First-principles data

Al1 Co2 Nb1 Ni1 Ti1 in #12 by SevenNet-l3i5 (machine-learned potential) → formation energy from the elements -0.41 eV/atom
B2 Co2 Y1 in #139 by GGA-PBEsol → formation energy from the elements -0.63 eV/atom